Crystal	Space group	Case	Theory	Remark	Result
ScGe2SbSe5	-	sheet, biaxial in-plane strain ε = +1.5%	HSE06	doubtful	conduction band minimum below the vacuum level 4.29 eV
trigonal ScGe2SbS5	P3m1	-	LDA	-	effective mass of electrons 0.76 m₀
LaCu3Pt2	P6/mmm	-	PBE	-	N(E) within ~0.2 eV of EF 0.282 states/eV per atom
CsLiCrO3	Cmcm	-	PBE+U	-	unit-cell parameter a 5.523 angstrom; unit cell dimension b 13.51 angstrom; c lattice constant 5.463 angstrom
orthorhombic TaYPb2F12	C222	-	LDA	-	effective mass of electrons 3.48 m₀
orthorhombic Ti2ZrBa3O9	Cmm2	-	GLLB-SC	-	theoretical direct band gap 4.565 eV
rhombohedral BiSb3S2Te4	R3m	under biaxial strain of -1.2% in the (001) plane	PBE+D3(BJ)	-	unit-cell parameter a 4.130 angstrom; c lattice constant 58.41 angstrom; ρ 6.633 g/cc; average nearest-neighbor distance 2.908 angstrom; distance from sulfur to the closest atom in its first coordination shell 2.712 angstrom; maximum first-shell S–neighbour separation r_max 2.765 angstrom
tetragonal SnSi4Ge5	I-4m2	+2% [001] uniaxial strain	PBEsol	-	strain energy Es 2.644 meV atom⁻¹; σ (uniaxial, tension positive) 1.976 GPa